Simulation summary

## CeSnBi2 in C2/m
PET-OMat-S (machine-learned potential) results
average volume per atom: 29.1 Å3/atom

## Fe6NiGaN2 in Fm-3m, neutral Ni on the Ga site, relative to the pure elements, supercell of 40 atoms
SOGGA results
remark: doubtful: it includes the strain energy of another functional's geometry
defect formation energy: 0.98 eV

## Mg3RhAg2 in P4/mmm, (101) surface, 9.1 Å film
r2SCAN+SOC results
workfunction: 3.76 eV

## NbIr(001) surface in P2_1/m, 9.8 Å thick film
DFT-r2SCAN results
electronic DOS in a window of about ±0.2 eV centered on the Fermi energy: 0.720 states/eV per atom